First-principles data

Crystal & Space group & Case & Method & Remark & Result \\
\hline
Ni7PdSe8 & P-3m1 & - & vdW-DF-cx & doubtful: it includes the strain energy of another functional's geometry & ΔH_mix relative to PdSe (P63/mmc) and NiSe (P63/mmc) 16.52 meV/atom \\
O2SnV(11-20) slab & R-3m & slab thickness = 9.1 Å & DFT-PBEsol & - & calculated energy gap 0.00 eV \\
GeO4U(001) slab & I41/a & slab thickness = 5.5 Å & MS-B86bl & - & net spin moment 0.33 μ_B/atom \\
GdGePd2Si & Cmcm & - & DFT-PBEsol & - & ΔH_mix relative to GdPd2Si2 (I4/mmm) and GdPd2Ge2 (I4/mmm) -3.160 meV/atom; Poisson's ratio νH in the Hill approximation 0.333; vL (polycrystal) 4.676 km/s; transverse sound velocity vt of the polycrystalline aggregate 2.342 km/s; Debye temperature from elastic constants 302.0 K \\
KO8S2V & C2/m & neutral H interstitial, calculated in a cell of 36 atoms & LDA+U & - & calculated width of the largest electronic gap close to EF 1.686 eV; calculated energy gap between occupied and unoccupied states 0.039 eV \\
AlInMg4Pt2 & P-6m2 & - & DFT-r2SCAN & - & density of electronic states g(E) within roughly 0.2 eV on either side of the Fermi level 0.318 states/eV per atom \\
Cd2STe & Pmc21 & (010) surface, 22.5 Å film & DFT-PBEsol & - & E_vac − E_CBM 4.57 eV \\
PtSSe & Cm & free-standing 2D crystal, 1 ML & rVV10 & doubtful & E_vac − E_CBM 5.06 eV \\
ScInAlN3 & P3m1 & neutral N vacancy (next to 3 In and 1 Sc), 48-atom cell, from the pure elements & DFT-PBEsol & doubtful: it includes the strain energy of another functional's geometry & ΔEf 1.94 eV \\
CeRu2P2 & I4/mmm & - & BLYP & - & density of electronic states g(E) within roughly 0.2 eV on either side of the Fermi level 1.039 states/eV per atom \\
Co3NiTi4 & Amm2 & - & DFT-PBEsol & - & volume per atom 12.9 A^3/atom \\
Rh4Si3Sr & P4/mmm & neutral Rh vacancy, 32-atom supercell, referenced to the pure elements & SevenNet-l3i5 (machine-learned potential) & - & ΔEf 2.17 eV \\
Mo2O6W & P42/mnm & - & TASK & - & density of electronic states g(E) within roughly 0.4 eV on either side of the Fermi level 0.335 states/eV per atom \\
Ag2BaSb2Se6Sr & Pm & - & N12-SX & - & calculated energy gap 1.43 eV \\
CoNiPt4 & P4/mmm & - & DFT-PBEsol & - & density of electronic states g(E) within roughly 0.2 eV on either side of the Fermi level 1.234 states/eV per atom; spin polarization ratio near the Fermi energy -45.57 %; maximum atom-resolved spin moment 1.997 μB \\
Cu3Si & C2/m & neutral C interstitial, 32-atom supercell, Cu-rich conditions & rev-vdW-DF2 & doubtful: it includes the strain energy of another functional's geometry & ΔEf 3.06 eV \\